intermetallic ZrCo (#62); r2SCAN+SOC; magnetic anisotropy constant: 0.023 MJ/m³; magnetic anisotropy energy: 0.0046 meV per magnetic atom